First-principles data

Task: estimate the r²SCAN+SOC result for a neutral vacant scandium site (site 1 of 4) in ordered Sc3.5Ga1.5N (Cmmm, orthorhombic) (24-atom cell, chemical potentials of the pure elements).
Answer: formation energy 2.6 eV

Q: What does PET-MAD-S 1.6 (machine-learned potential) give for the HgCd4SeTe4 (100) surface (Imm2, orthorhombic) (6.8 Å thick layer)?
A: The surface energy is 0.3 J/m².

Task: estimate the BLYP result for the (110) surface of RuH (Fm-3m) (9.8 Å film) (remark: doubtful: it includes the strain energy of another functional's geometry).
Answer: surface energy 1.5 J/m²

Q: What does WC give for the (100) surface of CaZn2Sn2 (I4/mmm) (9.0 Å film) (remark: doubtful: it includes the strain energy of another functional's geometry)?
A: The surface energy is 0.7 J/m².

Q: What does GGA-PBEsol give for SnCu2P2 (P-3m1, trigonal)?
A: The volume is 16 Å³ per atom.

Q: What does GGA-PBEsol give for neutral antisite indium on the arsenic sublattice (site 3 of 3) in In6P2As3Sb (C2, monoclinic) (36-atom cell, chemical potentials of the pure elements)?
A: The formation energy is 1.8 eV.

Task: estimate the r²SCAN result for a neutral Sr vacancy in Sr2HfSnO6 (P21/c) (40-atom cell).
Answer: mean outward shift of the defect site's first shell of neighbours 0.169 Å and largest shift of a host atom 0.263 Å

Q: What does GGA-PBEsol give for the Cu2CoRu (110) surface (P4/mmm, tetragonal) (8.8 Å thick layer)?
A: The work function is 4.8 eV.

Q: What does HSE06 give for the ordered Cd0.5Hg0.5Te (11-20) surface (P3m1, trigonal) (11.5 Å thick layer)?
A: The surface energy is 0.1 J/m².

Task: estimate the HSE06 result for silicon incorporated on the arsenic sublattice in ScAsTe (P4/nmm, tetragonal) (on 1 of 8 sublattice sites).
Answer: density of states within about 0.4 eV of the Fermi level 0.247 states/eV per atom

Task: estimate the GGA-PBEsol result for the (001) surface of WMo2Ge6 (Fmmm) (14.0 Å film).
Answer: calculated band gap 0.0 eV

Q: What does vdW-DF-cx give for gold incorporated on the silicon sublattice in Hf3Si2 (P4/mbm, tetragonal) (on 1 of 12 sublattice sites) (remark: doubtful: it includes the strain energy of another functional's geometry)?
A: The substitution energy is 1.5 eV.